Computed values

- InGaAl2P4 (space group I-42m), (100) surface, 11.1 Å film: HSE γ_surf 1.17 J/m2
- Ti3MoRu2 (space group P4/mmm), (101) surface, 11.6 Å film: PET-OMat-S (machine-learned potential) γ_surf 2.61 J/m2